Calculated properties

* ScGa2PO7 (Cm): DFT (LDA) shortest distance from P to its first shell of neighbours 1.522 Å, longest distance from P to its first shell of neighbours 1.561 Å
* Ga5P2As2Sb (Cm): DFT-PBEsol shortest distance from P to its first shell of neighbours 2.350 Å, longest distance from P to its first shell of neighbours 2.396 Å